Simulation summary

According to r2SCAN meta-GGA, BaLuScO4 [Cmcm] has a density ρ of 7.03 g/cm3, a decomposition energy (negative if stable) of 10 meV atom⁻¹ and an E_coh of 6.69 eV per atom.
At the r2SCAN meta-GGA level, KGd5S6 [C2/m] shows a bulk modulus of 80 GPa.
According to r2SCAN meta-GGA, GdPaPt2 [P21/m] (remark: the magnetic order is undecided) has a max. atomic moment of 7.06 Bohr magnetons, a saturation magnetic polarisation J_s of 0.00 T and an energy change from FM to the most stable non-FM ordering of -2 meV per magnetic atom.
According to r2SCAN+U, Ti4O5 [I4/m] has a bulk modulus of 180 GPa.